Crystal; Theory; Remark; Transition level above valence band (0/-1) [eV]; Transition level below conduction band (0/-1) [eV]; Transition level relative to the vacuum level (0/-1) [eV]
substitutional Fe on the Hf site in freestanding 1T-HfSe2 monolayer; r2SCAN+rVV10; "a shallow level, mostly set by the cell's size; depends on the cell's size; such values missed their lab check"; 0.19; 0.76; -5.71